thermal ALD of Ni on Ni(111) using Ni(CH2CHCH2)2 and CH3CH(CH3)OH, doses: 10 Pa for 2 s then 100 Pa for 10 s, with 5 s purges
functional: a mean-field microkinetic model on optB88-vdW//rev-vdW-DF2 (worse than guessing on published processes)
remark: this model missed its lab check; the model has no sink for the precursor's carbon, so any that stays limits growth; no growth of Ni, with solid C favoured; that may be false, as this functional puts deposition too far uphill
net Ni loading per cycle at T = 100 °C: 0.0084 atoms/nm²